Compound & Symmetry & Case & Theory & net magnetic moment of the simulation cell (spin only) [μB] & Highest spin magnetic moment among all atomic sites [μB] \\
\hline
CsGdS$_2$ & R$\bar{3}$m, No. 166 & neutral interstitial Gd, 28-atom supercell & r2SCAN meta-GGA & 59 & 7.671 \\